{"compound": "amorphous HfO2 with 6.7 OH per 100 Å² of surface", "system": "reaction [C5H7O2]* + HfCpCl3 → Cl* + [C5H7O2]Hf(C5H5)Cl2* (HfCpCl3 = trichloro(cyclopentadienyl)hafnium) at a full inhibitor layer of acetylacetone (enol) (bound by Hacac + OH* → C5H7O2* + H2O; 3.3 per nm²), less one molecule per cell,, 1.19 nm² supercell, gas pressure 10 Pa", "method": "transition-state theory on optB88-vdW//r2SCAN+rVV10", "remark": "not checked against measurements; a higher saddle may lie on the way; an unconfirmed saddle; one patch of a glass that a learned potential made; with estimated vibrations", "log10 of the rate constant of the reaction from the adsorbed state in s⁻¹ (250 °C)": 2.7}
{"compound": "amorphous SiO2 with 4.1 OH per 100 Å² of surface", "system": "reaction O-[C4H12NSi]* + Mo(NMe2)4 → O-Mo(NMe2)3* + [C4H12NSi]NMe2 (Mo(NMe2)4 = tetrakis(dimethylamido)molybdenum) at a full inhibitor layer of bis(dimethylamino)dimethylsilane (bound by SiMe2(NMe2)2 + H* → SiC4H12N* + C2H7N; 2.1 per nm²), less one molecule per cell,, 1.45 nm² supercell, gas pressure 10 Pa", "method": "transition-state theory on HSE06-D3(BJ)//r2SCAN+rVV10", "remark": "not checked against measurements; an unconfirmed saddle; one patch of a glass that a learned potential made; the reference layer relaxed to a lower form; the slab has a lower form; with estimated vibrations", "log10 of the rate constant of the reaction from the adsorbed state in s⁻¹ (250 °C)": -10.7}